DFT results

With M06-SX, we obtain for MgAg₂GeSe₄ [I-4, tetragonal] a computed Eg (direct) of 1.792 eV.
Calculations on Rh₂PtIn [I4/mmm, tetragonal] with HISS+SOC yield a computed band gap Eg of 0.00 eV.
Calculations on ZrScV₁₀ [C2/m, monoclinic] with MACE-MPA-0 (machine-learned potential) yield an atomic volume of 15.0 Å³ per atom.
Calculations on Ir2Co4AlGa5 [I4/mmm] with vdW-DF2 yield a near-Fermi-level density of states (DOS, window half-width ≈ 0.4 eV) of 0.453 states/eV per atom, a spin polarisation of the electronic states near the Fermi level of 15.30 % and a maximum spin magnetic moment on a single atom of 0.333 μ_B.